DFT results

With r2SCAN+rVV10, we obtain for a surface Zr atom (bonded to 6 O, and to F of the adsorbate; 1.6 Å below the adsorbate-free surface's top heavy atom; one of 3 alike) beside reacted NF3 (split into NO (with O from the slab, with no bond to the surface) and 3 × F (on Zr)) on bare monoclinic-phase ZrO2 (-111) substrate (coverage 0.75 × 10¹⁴ cm⁻²) (remark: other products may be lower) a smallest bonded Zr–O distance of 2.03 angstrom, a length of the longest zirconium–oxygen bond of 2.25 angstrom and a d(Zr–F_ads) of 2.17 angstrom.